Simulation summary

[DFT-PBE] B19 TiPt in Pmma, neutral Pt vacancy, 32-atom cell, Ti-rich: E_f = 1.3 eV
[PET-MAD-S 1.6 (machine-learned potential)] PdPtSi₂ in P2₁/m, (010) face, 7.1 Å film: surface energy γ = 1.5 J m-2